DFT results

According to r²SCAN+rVV10, the reaction RuO2(OH)(μ-O)* + H2 → (RuO2(OH)(μ-O)·H2)* (with its H-H bond parted) on methylated amorphous SiO2 (a model of SiOCH), with 2.8 Si-CH3 and 1.4 OH per nm², carrying the product of C-H* + RuO4 → C-(RuO4·H)* (surface cell area 1.45 nm²) (remark: one patch of a glass that a learned potential made; the slab may have a lower form) has a H-O distance at the transition state (a bond that the reaction forms, shorter of two) of 1.48 Å, a H-O distance at the transition state (a bond that the reaction forms, longer of two) of 1.85 Å, a H-H distance at the transition state (a bond that the reaction breaks) of 0.83 Å and a lower bound on the transition state's imaginary frequency of 573 cm-1.